{"compound": "Mn at the Σ7(321)[-111] symmetric tilt GB in fcc Ir", "system": "substituting for Ir, 1.21 solute atoms per nm²", "method": "r2SCAN meta-GGA", "minimum Mn-Ir distance [Å]": 2.71, "Bader-analysis charge state of the manganese solute (negative = electrons gained) [e]": 1.01, "increase in normal expansion over the pure, solute-free grain boundary [Å]": -0.01, "Mn solute magnetic moment [μB]": 3.53}